Within HSE06 hybrid DFT, the (010) surface of LaYNiCu (Amm2) (5.6 Å film) is found to have a density of states within about 0.2 eV of the Fermi energy of 0.741 states/eV per atom.